DFT results

As₄Se₃ [Pnma, no. 62]
functional: r2SCAN+D3
dominant Raman peak position (shifts > 50 cm⁻¹): 235 cm-1
Raman scattering efficiency of the strongest peak above 50 cm⁻¹: 11750.9 10⁻⁹ per cm and steradian
total Raman dS/dΩ (non-LO modes with ω > 50 cm⁻¹): 23183.0 10⁻⁹ per cm and steradian
area fraction of the strongest peak in the Raman spectrum: 51 %
highest Γ-point phonon frequency without LO–TO splitting: 279 cm-1

CsLi₂BS₃ [Pnma, no. 62]
functional: r2SCAN+D3
remark: with a line 71% as strong at 62 cm⁻¹
dominant Raman peak position (shifts > 50 cm⁻¹): 56 cm-1